isolated W atom adsorbed at the B-type ledge of Ir(111) (triangular microfacet geometry) by transition-state theory on PBEsol with r2SCAN+rVV10's prefactor (remark: the same calculation in r2SCAN+rVV10 missed its lab check on barriers; the adatom is metastable, as it's lower once it enters or rearranges the surface) → hopping rate per path for step descent at 25 °C 16 s⁻¹, hopping rate per path for step descent at 100 °C 2800 s⁻¹, hopping rate per path for step descent at 250 °C 1e+06 s⁻¹, hopping rate per path for step descent at 400 °C 2.7e+07 s⁻¹
a single W adatom at an A step (with a square microfacet) of Ag(111) by transition-state theory on PBEsol with r2SCAN+rVV10's prefactor (remark: the same calculation in r2SCAN+rVV10 missed its lab check on barriers; the adatom is metastable, as it's lower once it enters or rearranges the surface) → hopping rate per path for step descent at 25 °C 9.7 s⁻¹, hopping rate per path for step descent at 100 °C 1700 s⁻¹, hopping rate per path for step descent at 250 °C 590000 s⁻¹, hopping rate per path for step descent at 400 °C 1.5e+07 s⁻¹